Compound, Symmetry, Case, Functional, Remark, Result
Sc2ZrZn, -, "(110) film, about 9 Å thick (on the ordered crystal's own axes)", HSE06 hybrid DFT, -, WF 3.40 eV
NbV2Ga2, C2/m, "neutral V vacancy, 30-atom cell, from the pure elements", PET-OMat-S (machine-learned potential), -, E_f 2.13 eV
Pt2Sn2TiSe10, -, "neutral missing Se atom (v_Se) (next to 1 Sn and 2 Ti) in a sheet, 30-atom host supercell", r²SCAN+D3(BJ)-ATM, -, theoretical widest DOS gap near the Fermi level E_F 0.493 eV; theoretical HOMO-LUMO gap 0.070 eV
Pd8NbTi2(001) surface, No. 12, 18.0 Å thick layer, HSE06 hybrid DFT, -, electronic density of states near the Fermi level (within about 0.2 eV) 0.426 states/eV per atom
VMgO3, No. 63, "Fe atom occupying a vanadium lattice site (Fe_V), 1/8 substitution", DFT-LDA, "doubtful: the moment doesn't fit the electron count, so bands are partly filled on this k-mesh", M_tot per cell 10.72 μ_B; maximum atom-resolved spin moment 3.811 μ_B
CoAuAgSn2, P3m1, -, SCAN, -, electronic density of states near the Fermi level (within about 0.4 eV) 0.383 states/eV per atom; near-E_F spin polarization -21.02 %; maximum atom-resolved spin moment 0.555 μ_B
W3Nb13, No. 38, "neutral missing Nb atom (v_Nb) (site 7 of 7), 32-atom simulation cell, Nb-rich chemical potentials", r²SCAN+D3(BJ)-ATM, doubtful: it includes the strain energy of another functional's geometry, E_f 3.08 eV
Sc3YCNS2, No. 12, -, PET-OMat-S (machine-learned potential), -, polycrystalline shear modulus in the Voigt-Reuss-Hill approximation 84.74 GPa; Young's modulus E in the Hill approximation 206.3 GPa; highest zone-center phonon frequency of the computed cell 560.6 1/cm; mixing energy relative to Y4CNS2 and Sc4CNS2 in the P2/m structure 35.92 meV per atom; Poisson's ratio (Hill) 0.217; polycrystalline longitudinal sound velocity 7.547 km/s
hexagonal ZrO, No. 189, -, HSE06 hybrid DFT, doubtful: it includes the strain energy of another functional's geometry, formation energy -2.79 eV/atom
BNbO4(110) surface, No. 216, 8.1 Å thick layer, r2SCAN meta-GGA, -, surface energy γ 2.19 J m-2
ordered Cs0.5K0.5SrBi, No. 99, -, r2SCAN meta-GGA, -, reciprocal of the direction-averaged inverse hole effective mass 0.754 m_e
AlCo2Fe2, No. 166, -, TASK, -, electronic density of states near the Fermi level (within about 0.2 eV) 0.364 states/eV per atom; near-E_F spin polarization -23.61 %; maximum atom-resolved spin moment 2.829 μ_B